First-principles data

ordered Cd0.6Zn0.4Te (Cm, monoclinic) was studied in PET-OMat-S (machine-learned potential), where its heat of formation equals -0.5 eV/atom.
Pd3B2 (Imma) was studied in r2SCAN (remark: doubtful: it includes the strain energy of another functional's geometry), where its heat of formation equals 0.0 eV/atom.
Within PBEsol, LaIr2GeSi (I4mm, tetragonal) is found to have a heat of formation of -0.9 eV/atom.
Within r2SCAN, LaMg5Ga2 (Immm, orthorhombic) is found to have a heat of formation of -0.3 eV/atom.
Within HSE06, ordered Hf0.75Zr0.25O2 (Cm, monoclinic) is found to have a heat of formation of -3.6 eV/atom.
Within PET-OMAD-S (machine-learned potential), B6As5Sb (Cm, monoclinic) is found to have a heat of formation of 0.1 eV/atom.
Within PET-MAD-S 1.6 (machine-learned potential), TiAuGa (P-6m2) (remark: doubtful: it relaxed to a cell whose proportions differ from the given one's by over 8%) is found to have a heat of formation of -0.4 eV/atom.
Mg3HgZnS5 (R3m) was studied in HSE06, where its heat of formation equals -1.1 eV/atom.
BaSrLaTaO6 (Cm, monoclinic) was studied in r2SCAN, where its heat of formation equals -3.4 eV/atom.
Co2RhNi2Al5 (Amm2, orthorhombic) was studied in PET-OMat-S (machine-learned potential), where its heat of formation equals -0.7 eV/atom.
La6SnPb2 (Amm2, orthorhombic) was studied in vdW-DF3-opt2 (remark: doubtful: it includes the strain energy of another functional's geometry), where its heat of formation equals -0.5 eV/atom.
SrAl2SnO6 (R32, rhombohedral) was studied in PBEsol, where its heat of formation equals -2.5 eV/atom.
Cd4Sn2SeTe5 (P3m1) was studied in MACE-MPA-0 (machine-learned potential), where its heat of formation equals -0.3 eV/atom.
Within SevenNet-l3i5 (machine-learned potential), In5GaAs3Sb3 (Pmm2, orthorhombic) is found to have a heat of formation of -0.2 eV/atom.
Na2TlInI4 (Imma, orthorhombic) was studied in PBEsol, where its heat of formation equals -1.0 eV/atom.
Within HSE06, GaB5N4P2 (P-6m2) (remark: doubtful: it includes the strain energy of another functional's geometry) is found to have a heat of formation of 0.1 eV/atom.
Within r2SCAN, Ba2CaSeO6 (Fm-3m, cubic) is found to have a heat of formation of -2.4 eV/atom.
MgInBr3 (Pnma) was studied in r2SCAN+rVV10 (remark: doubtful: it includes the strain energy of another functional's geometry), where its heat of formation equals -1.5 eV/atom.
Within HSE06, MnCu2Ga (Fm-3m, cubic) (relaxed from Fm-3m) (remark: doubtful: it includes the strain energy of another functional's geometry) is found to have a heat of formation of -0.2 eV/atom.
Within MACE-MPA-0+D3(BJ) (machine-learned potential), CsNaZnS2 (C2/c, monoclinic) is found to have a heat of formation of -1.1 eV/atom.
Zn4InAlO7 (P63/mmc, hexagonal) was studied in PBEsol, where its heat of formation equals -1.8 eV/atom.
CuAlS2 (P42/m) was studied in HSE06, where its heat of formation equals -0.9 eV/atom.
Sc4ZrFe5 (P4/mmm, tetragonal) was studied in HSE06 (remark: doubtful: it relaxed to a cell whose proportions differ from the given one's by over 8%), where its heat of formation equals 0.0 eV/atom.
NiPdZn10 (Imm2, orthorhombic) was studied in PET-OMat-S (machine-learned potential), where its heat of formation equals -0.2 eV/atom.